First-principles data

Within HSE06-D3(BJ)//r2SCAN+rVV10, the reaction Si-H* + TaF5 → Si-TaF4* + HF (ligand exchange on a hydrogen-ended surface) on H/Si(100)-(2×1) with one H at each end of every dimer (calculated in a cell of 1.18 square nanometers) (remark: its k-points omit Γ, so the gap may be too wide) is found to have a lowest unoccupied eigenvalue of the final-state slab (E_vac = 0, any gas-phase product removed) of -3.58 eV. Scandium at the silicon position complexed with scandium at the silicon position in 4H-SiC (4H polytype, charge -1, spin 1/2, on the quasi-cubic site of Si and the quasi-cubic site of Si, about C1 symmetry, nucleus: C with 4 Si at 1.89 to 1.92 Å, 3.02 Å from the atom with the most spin) was studied in PBEsol on HSE06 geometries, where its A_iso(¹³C) equals 5.33 MHz, its ¹³C anisotropic hyperfine parameter b (A∥ = a + 2b) equals 2.93 MHz and its Voronoi spin population of the atom equals 0.026 electrons. A substitutional technetium atom in C [Fd-3m] (spin magnetic moments of 2 and 1 μB in charge states +1 and 0, respectively) was studied in DD-r2SCAN, where its ε(1+/0) − E_v equals 1.42 eV and its E_c − ε(1+/0) equals 4.16 eV. originally bare VN(100) in which 6.0 N per nm² were replaced by 3 Cl apiece (simulation cell with a 0.67 nm² cross-section parallel to the surface) was studied in RPBE//r2SCAN+rVV10 (remark: a rebuilt layer, which a real surface needn't reach; its electronic state is in doubt), where its vacuum level relative to the Fermi level equals 5.43 eV and its Φ(modified) − Φ(unmodified) equals 1.93 eV. Within HSE06 (partly with r2SCAN force constants) + T-matrix and Boltzmann transport, an interstitial iron atom in periclase (MgO) (q = +3, S = 5/2, without phonon–carrier scattering, n_def = 1×10²⁰ cm⁻³) (remark: the same calculation in r2SCAN missed its lab check on dopants that give free carriers; the defect's scattering is probably a little low; leaves out scattering by the defect's spin or reorientation) is found to have a mean phonon-defect scattering rate τ⁻¹ at 2 THz from the force-constant perturbation V_K alone of 500 ns⁻¹, a mean phonon-defect scattering rate τ⁻¹ at 3 THz from the force-constant perturbation V_K alone of 650 ns⁻¹, a mean phonon-defect scattering rate τ⁻¹ at 4 THz from the force-constant perturbation V_K alone of 650 ns⁻¹, a mean phonon-defect scattering rate τ⁻¹ at 6 THz from the force-constant perturbation V_K alone of 300 ns⁻¹, a mean phonon-defect scattering rate τ⁻¹ at 8 THz from the force-constant perturbation V_K alone of 280 ns⁻¹ and a mean phonon-defect scattering rate τ⁻¹ at 12 THz from the force-constant perturbation V_K alone of 350 ns⁻¹. Mo on Ga's site in zinc-blende GaAs [F-43m] (net spin 1 μB at charge 0 and 0 μB at charge -1) was studied in DFT-r2SCAN (remark: the spin is unsure; one charge would lose its carrier to a band; such barriers missed their lab check, and real ones can be far lower), where its classical electron trapping barrier from configuration-coordinate potential energy curves, defect charge 0 before capture equals 0.06 eV and its E_b (Marcus), electron capture, q = 0 equals 0.06 eV. Within HSE06 on r2SCAN geometries, an O atom (bonded to 1 In and 2 Ga; 3.41 Å from the defect) at an O vacancy with one H 2.1 Å away (charge -1; as H on metal; the missing O was bonded to 1 In and 2 Ga; the metals nearest to the vacant site are Ga at 1.4 Å, In at 1.7 Å, Ga at 2.5 Å, Ga at 3.4 Å and Ga at 3.4 Å) in amorphous indium-gallium oxide (1:1 In:Ga) (remark: such values missed their lab check; a learned potential made the glass; the structure isn't a minimum in HSE06; metals trap two of the electrons, and in HSE06 such forms are almost never as stable as charge +1) is found to have a ¹⁷O quadrupolar coupling constant C_Q of 3.07 MHz. Within DFT-PBEsol, rock salt AlN with Zn on 4.17% of the cation sites and Sn on 4.17% of the cation sites (stress-free, one quasi-random Al44Zn2Sn2N48 cell) (remark: the same calculation in r2SCAN+rVV10 missed its lab check) is found to have a relative energy with respect to the wurtzite phase of 274.6 meV per formula unit. An O atom (bonded to 2 In, 1 Ga and 1 Zn; 3.40 Å from the defect) at interstitial H (charge -1; as a hydroxyl; nearest metals In at 2.6 Å, Zn at 2.6 Å, Zn at 2.6 Å, In at 2.7 Å and In at 2.8 Å) in amorphous phase of In-Ga-Zn-O with 2:1:2 cation stoichiometry was studied in DFT-r2SCAN (remark: such values missed their lab check; a learned potential made the glass; it may ionize in a larger cell; metals trap two of the electrons, and in HSE06 such forms are almost never as stable as charge +1), where its ¹⁷O quadrupolar coupling constant C_Q equals 1.49 MHz and its quadrupolar asymmetry parameter η_Q equals 0.48. Within RPBE on rescaled r2SCAN geometries, one P atom captured by the N monovacancy in TiAlN2 [I4_1/amd] (P at N vacancy, 3 Al and 3 Ti neighbours, vacancy formation included, P from PH3 releasing H2, elemental N reference) (remark: not checked against measurements) is found to have an E_sol (no ZPE) of 4.57 eV and a ΔE_sol (with r2SCAN ZPE correction) of 4.44 eV. Os migration by the interstitial mechanism in MoSi2 [I4/mmm] was studied in PBEsol on r2SCAN geometries (remark: not checked against measurements), where its in-plane migration barrier, (001) plane equals 2.11 eV and its E_m (3D) equals 2.58 eV. Within ωB97X-D3(BJ), gaseous YCl2(NiPr2) (name: dichloro(diisopropylamido)yttrium) is found to have a r(Y-Cl) (center to ligand) of 2.480 Å, an Y–N interatomic distance of 2.104 Å, a Cl–Y–Cl valence angle of 127 °, a smallest angle between Y–Cl and Y–N bonds at the same Y atom of 116 ° and a max. bond angle Cl-Y-N of 117 °. Within DFT-r2SCAN, an O atom (bonded to 4 Ga; 2.78 Å from the defect) at an O vacancy holding one H (charge +1; as H on metal; the missing O was bonded to 3 Ga; nearest metals Ga at 1.7 Å, Ga at 2.3 Å, Ga at 2.5 Å, Ga at 2.9 Å and Ga at 3.3 Å) in amorphous gallium-zinc oxide (5:1 Ga:Zn) (remark: such values missed their lab check; a learned potential made the glass) is found to have a ¹⁷O quadrupolar coupling constant C_Q of -2.41 MHz and a quadrupolar asymmetry parameter η_Q of 0.61. Within r2SCAN with HSE06 band edges, carbon at the sulfur position in zinc-blende ZnS [F-43m] (at the chemical-potential limit giving the lowest formation energy, Δμ(C) = 0 eV, Δμ(S) = -1.97 eV (elemental references)) (remark: not checked against measurements) is found to have a formation energy (charge +3, Fermi level at VBM) of 3.17 eV, a formation energy (charge +2, Fermi level at VBM) of 3.49 eV, a formation energy (charge 0, Fermi level at VBM) of 4.42 eV, a formation energy (charge -1, Fermi level at VBM) of 5.46 eV, a formation energy (charge -2, Fermi level at VBM) of 7.47 eV and a formation energy with the Fermi level at midgap of 3.77 eV. Within DFT-r2SCAN, the carbon-containing Σ = 3 (110) twist boundary in body-centred cubic W (interstitial solute, 1.17×10¹⁴ atoms/cm²) is found to have a shortest C-W contact of 2.04 Å, a Bader charge of the C solute of -1.72 e and a segregation-induced normal expansion of the grain boundary, relative to the undecorated boundary of 0.05 Å. Bi on Al's site in Al3Sc [Pm-3m] (rich limits set by the pure elements or spontaneous vacancies, ignoring other compounds) was studied in optB86b-vdW on r2SCAN geometries (remark: not checked against measurements), where its defect formation energy of dissolved Bi, Al-rich chemical potentials, bulk Bi reference equals 1.65 eV and its defect formation energy of dissolved Bi, Sc-rich chemical potentials, bulk Bi reference equals 1.01 eV. Within DFT-r2SCAN, vacancy-mediated migration of silver in V2AlC [P6_3/mmc] (substituting for Al, as a complex with a vacant Al site) (remark: this method missed its lab check) is found to have an activation energy of diffusion at a fixed vacancy concentration of 0.91 eV. Within r2SCAN + T-matrix and Boltzmann transport, hydrogen at the antimony position in zinc-blende GaSb (charge state 0, off-center H resembling a vacancy-interstitial pair, defect density 1e20 cm⁻³) (remark: this method missed its lab check; rough, as an atom is too loosely held to be harmonic) is found to have an average mass-only phonon-defect scattering rate at 0.5 THz of 0.052 ns⁻¹, an average mass-only phonon-defect scattering rate at 1 THz of 0.86 ns⁻¹, an average mass-only phonon-defect scattering rate at 1.5 THz of 7.2 ns⁻¹, an average mass-only phonon-defect scattering rate at 2 THz of 32 ns⁻¹ and an average mass-only phonon-defect scattering rate at 3 THz of 31 ns⁻¹. Within PBEsol ΔSCF on r2SCAN+rVV10 geometries, a surface O atom (bonded to H and 2 La, and to C of the adsorbate; 0.3 Å above the adsorbate-free surface's top heavy atom) beside intact adsorbed acetic acid on hydroxyl-covered hexagonal La2O3(0001) bearing 10.0 OH groups per square nanometer (adsorbed at a surface density of 0.83 × 10¹⁴ per cm²) (remark: its lab check passed, but had no case like this; one of several forms of this termination; the surface is metastable, as it has a lower form; the substrate's O line converged slowly; at best metastable, as a reacted form is lower; a bond of the surface opens; a little less sure, as it converged slowly) is found to have an E_B(O 1s) − E_B(substrate O 1s) of 3.74 eV. Within optB88-vdW//rev-vdW-DF2, the reaction AlH(Me-amd)* → Al(Me-amd)* + H* on Al-terminated Ni2Al3(10-11) (Me-amd: N,N'-dimethylacetamidinate) (remark: this method puts whole depositions too far uphill) is found to have an energy change of the surface reaction, each species adsorbed on its own of 0.20 eV. Within HSE06 on r2SCAN geometries, ZnSe (F-43m) with N on 3.12% of the Se sites (6.9×10²⁰ cm⁻³) (periodic array of neutral dopants, at the undoped r2SCAN lattice, no spin-orbit coupling) (remark: not checked against measurements) is found to have a doping-induced valence band edge shift (aligned at the host cores) of 0.045 eV, an unfolded weight at the valence band edge E_v of 96 %, a N-projected weight of the valence-band edge of 2.5 %, an E_C(doped) − E_C(undoped) with the host cores aligned of -0.109 eV, a spectral weight P_Km(k) of the conduction band edge state of 96 % and a N character of the CBM of 2.4 %. Within DFT-r2SCAN, Rh in solid solution in HfC [Fm-3m] (chemical potentials bounded by the elemental phases or spontaneous vacancy formation, competing compounds not considered) (remark: this method missed its lab check; this route is in doubt) is found to have a Q (V_Hf mechanism, equilibrium, Hf-rich, from the most stable site) of 11.99 eV and an equilibrium activation energy Q for diffusion via Hf vacancies in the C-rich limit, measured from its lowest-energy site of 10.27 eV. Within PBEsol on HSE06 geometries, ruthenium at the titanium position in tetragonal SrTiO3 (charge -1, spin 1/2, about C4h symmetry, nucleus: Ti with 6 O at 1.90 to 1.99 Å, 3.88 Å from the atom with the most spin, mean of 4 alike) (remark: some of the distortion may be the host's own) is found to have a Voronoi spin population of the atom of 0.007 electrons. CH2CNH* dissociating to CH2CN* + H* on Al/Cu-terminated η2-CuAl(001) (b < c < a) was studied in rev-vdW-DF2 (remark: not checked against measurements), where its energy change of the surface reaction, each species adsorbed on its own equals 0.40 eV. Cobalt at the tin position in rutile SnO2 [P4_2/mnm] (M_tot = 1 μ_B at q = 0, M_tot = 2 μ_B at q = -1, metastable state at q = -1) was studied in DFT-HSE06 (remark: a lower electronic state was found; such values missed their lab check), where its Franck–Condon relaxation energy in charge state 0 after a vertical transition from charge state -1 equals 0.86 eV, its dimensionless Huang–Rhys coupling constant S for the defect relaxing in charge state 0 from its charge -1 geometry equals 16, its effective mode energy in charge state 0, one-dimensional 0/-1 configuration coordinate equals 45 meV, its Franck–Condon relaxation energy in charge state -1 after a vertical transition from charge state 0 equals 0.97 eV, its dimensionless Huang–Rhys coupling constant S for the defect relaxing in charge state -1 from its charge 0 geometry equals 18 and its effective mode energy in charge state -1, one-dimensional 0/-1 configuration coordinate equals 46 meV. A surface F atom (bonded to 2 Hf; 2.6 Å below the adsorbate-free surface's top heavy atom; one of 3 alike) beside intact adsorbed Sn(NMe2)4 on fluorinated monoclinic HfO2(-111) with a surface F density of 18.3 × 10¹⁴ cm⁻² (adsorbed at a surface density of 0.76 × 10¹⁴ per cm²) was studied in HSE06 ΔSCF on r2SCAN+rVV10 geometries (remark: its lab check passed, but had no case like this; the surface is metastable, as it has a lower form; a bond of the surface opens), where its F 1s core-level binding energy (CLBE, from the surface's pre-adsorption vacuum level, aligned to one measured peak) equals 692.55 eV. Within harmonic transition-state theory on rev-vdW-DF2, the reaction Si2H6* → 2 SiH3* on Si-terminated NbSi2(10-12) precovered with 3.9 N(CH3)2 per nm² (1.53 nm² cell) (remark: this method missed its lab check on clean surfaces' barriers; the layer rearranges into a higher form than its reference, and a lower one may exist; an adsorbed state may be short-lived; an earlier saddle may be higher) is found to have a log₁₀ of the forward rate constant k_f (s⁻¹) at 200 °C of 10.2, a log₁₀ of the forward rate constant k_f (s⁻¹) at 300 °C of 10.4 and a log₁₀ of the forward rate constant k_f (s⁻¹) at 400 °C of 10.6. An interstitial iron atom in ordered In0.25Al0.75As [P-43m] (ordered alloy) was studied in DFT-HSE06 (remark: a lower state may be missing; this method missed its lab check on levels), where its zero-phonon line for electron capture in charge state +2 equals 1.47 eV, its reorganisation energy λ for electron capture by a centre of charge +2 equals 0.14 eV, its mean energy of the phonons coupled to electron capture by a center of charge +2 equals 30 meV, its classical electron capture barrier for charge state +2 equals 3.07 eV, its vertical emission energy for radiative electron capture by the +2 state equals 1.32 eV and its emission FWHM at room temperature for electron capture in charge state +2 equals 0.21 eV. An In atom (bonded to 5 O; 3.05 Å from the defect) at interstitial H (charge +1; as a hydroxyl; nearest metals Ga at 2.3 Å, Ga at 2.4 Å, In at 2.5 Å, Ga at 3.0 Å and In at 3.0 Å) in amorphous indium-gallium oxide (1:2 In:Ga) was studied in DFT-r2SCAN (remark: such values missed their lab check, which had only other elements; a learned potential made the glass), where its C_Q(¹¹⁵In) equals 294 MHz and its quadrupolar asymmetry parameter η_Q equals 0.64. HfO2:(Sc,Mo) in the polar Pca2₁ phase, on 6.25% and 3.12% of cation sites respectively (unstressed, a single quasi-random Hf29Sc2MoO64 supercell, uniform P reversal in which polar and spacer layers trade places) was studied in HSE06 on r2SCAN+rVV10 geometries (remark: another path to the same state is lower), where its calculated VBM–CBM gap (at the transition state) equals 3.6 eV. Within LAK on r2SCAN geometries, an O atom (bonded to 4 In; 3.26 Å from the defect) at interstitial H (charge -1; as H on metal; nearest metals In at 1.8 Å, In at 1.9 Å, In at 2.9 Å, In at 3.0 Å and Ga at 3.7 Å) in amorphous In-Ga oxide (In:Ga = 2:1) (remark: such values missed their lab check; a learned potential made the glass; usually not the lowest form at this charge) is found to have a ¹⁷O quadrupolar coupling constant C_Q of 3.11 MHz. Within binary-encounter-Bethe (BEB) theory on Hartree-Fock orbitals with an ωB97M-V threshold, gaseous AlCl(OSiMe3) (name: chloro(trimethylsiloxo)aluminium) (remark: this method missed its lab check) is found to have a maximum total electron-impact ionization cross section of 18.7 Å².